Computed values

formula; symmetry; theory; remark; result
La5Pt2O12; C2/m; HSE06; -; calculated smallest direct gap 0.66 eV
Ta3TeI7; P3m1; r2SCAN+rVV10; -; "calculated smallest direct gap 0.66 eV; calculated band-gap energy (incl. SOC) 0.61 eV"
KCePuS4; Imma; HSE06; -; calculated smallest direct gap 0.84 eV
C15H9NO4S; P-1; r2SCAN+rVV10; -; calculated smallest direct gap 2.57 eV
DyErCu2O2Se2; P4mm; HSE06; 4f levels left out; calculated smallest direct gap 2.37 eV
Rb2LiBP2; C2/m; HSE06; -; "calculated smallest direct gap 2.49 eV; calculated band-gap energy (incl. SOC) 2.39 eV"
(NH4)2TiF6; P-3m1; r2SCAN+rVV10; -; calculated smallest direct gap 5.51 eV
Cs3RbMg2Br8; P-3m1; HSE06; -; "calculated smallest direct gap 5.36 eV; calculated band-gap energy (incl. SOC) 5.19 eV; calculated direct gap E_g,dir with spin-orbit coupling included 5.19 eV"